Calculated properties

| Compound | Space group | System | Theory | Remark | Result |
|---|---|---|---|---|---|
| Be7SiN6 | Pmm2, No. 25 | - | DFT-r2SCAN | - | B0 235 GPa |
| Al4BaSe7 | Pc, No. 7 | (001)-oriented surface | DFT-r2SCAN | perhaps lowered by a distortion | surface energy σ 0.39 J/m2 |
| AlIn4N5 | Cmc2_1, No. 36 | - | r²SCAN+rVV10 | - | G-modulus 67 GPa; modulus of elasticity in tension 175 GPa |
| HoCoSn | Pnma | - | DFT-r2SCAN | - | calculated density 9.20 g cm⁻³; formation energy with respect to competing phases 39 meV per atom; DOS(EF) 0.52 per eV per atom |
| AlGaTc2Ge2 | P4mm, No. 99 | (103)-oriented surface | DFT-r2SCAN | may be polar | surface energy σ 2.01 J/m2 |
| Al4Ga2Ru9Fe2Ta | P-1, No. 2 | (-121)-oriented surface | DFT-r2SCAN | - | WF 4.51 eV |
| CoCdCs2O4 | I-4, No. 82 | - | r²SCAN+U | - | computed band gap Eg 1.70 eV |
| Cd2SbAs | Pca2_1, No. 29 | - | AMSET without the carriers' screening of phonons (r²SCAN's bands fitted to HSE06's, with spin-orbit coupling) | - | n-type Seebeck coefficient S (10¹⁹ cm⁻³, 600 K, AMSET) -340 uV/K; electron POP scattering rate at 600 K (undoped crystal) 47.8 per ps; polar optical phonon (POP) fraction of intrinsic electron scattering at 600 K 89 %; electron conductivity σn at 600 K (10¹⁹ electrons/cm³, AMSET) 203 S/cm |
| Hf4GaGe3Te4 | P-42m, No. 111 | - | DFT-r2SCAN | - | E_f -0.74 eV/atom |
| Co6NbTa | Fm-3m, No. 225 | - | DFT-r2SCAN | - | G-modulus 88 GPa; modulus of elasticity in tension 236 GPa |
| Cr2LiTe4 | Fd-3m, No. 227 | - | DFT-r2SCAN | - | largest local moment 3.13 μB; saturation magnetization 0.34 T; Fermi-level spin polarization magnitude 27 %; energy advantage of parallel spin alignment over the best alternative arrangement 33.5 meV per magnetic atom |
| GaLiGeO4 | P4_122, No. 91 | - | DFT-HSE06 | - | net spin moment 0.00 Bohr magnetons per atom |